DFT results

MoO2/Mo(110) was studied in r²SCAN+rVV10//rev-vdW-DF2 (remark: the same calculation in rev-vdW-DF2 missed its lab check on binding energies; some starts fell apart, so it may be short-lived), where its Gibbs adsorption energy within the harmonic approximation at 200 °C and 10 Pa equals -5.18 eV, its Gibbs adsorption energy within the harmonic approximation at 300 °C and 10 Pa equals -4.89 eV and its Gibbs adsorption energy within the harmonic approximation at 400 °C and 10 Pa equals -4.60 eV.